Calculations on MgSnGe2O7 [C2] with DFT (LDA) yield a CBM effective mass of 0.30 m₀. Calculations on TiSiO4 [P-3m1] with DFT (LDA) yield a CBM effective mass of 1.17 m₀. Calculations on Cd2Zn2S3Se [P3m1] with DFT-r2SCAN yield a CBM effective mass of 0.16 m₀. Calculations on BaSrZr2O6 [Amm2] (+2.4% uniaxial strain along [001], other dimensions held) with DFT-PBEsol yield a CBM effective mass of 0.55 m₀. Calculations on BeZnO2 [I-42d] with vdW-DF-cx yield a CBM effective mass of 0.35 m₀. With DFT-PBEsol, we obtain for Cd7MgSe8 [P3m1] a CBM effective mass of 0.07 m₀. With r2SCAN+rVV10, we obtain for Pb2ZrTiO6 [P4/mmm] (remark: doubtful: the differences between the cells may be largely numerical noise or rounding) a CBM effective mass of 0.81 m₀. With PBE+D3(BJ), we obtain for Br2Cl3F3 [Cm] (-2.4% uniaxial strain along [010]) (remark: doubtful) a CBM effective mass of 1.00 m₀. With DFT-r2SCAN, we obtain for InF3 [Pm-3m] (-3.6% biaxial strain in the (001) plane) a CBM effective mass of 0.44 m₀. Calculations on CuGaW2O8 [P2] (+1.5% biaxial strain in the (100) plane) with DFT-PBEsol (remark: doubtful) yield a CBM effective mass of 1.47 m₀. Calculations on Sn5O6 [P2_1/c] (+1.2% uniaxial strain along [001]) with vdW-DF-cx yield a CBM effective mass of 0.66 m₀. Calculations on Zn2SSe [R3m] with DFT (LDA) yield a CBM effective mass of 0.13 m₀. With r2SCAN+D3(BJ), we obtain for HgBr [I4/mmm] a CBM effective mass of 0.35 m₀. Calculations on ilmenite CdSnO3 [R-3] (+1.5% biaxial strain in the (11-20) plane) with DFT-PBEsol yield a CBM effective mass of 0.16 m₀. Calculations on LaYSc2O6 [Pm] (at 1.5 GPa) with WC yield a CBM effective mass of 1.08 m₀. With DFT-PBEsol, we obtain for Hf3SnO8 [Amm2] a CBM effective mass of 0.52 m₀.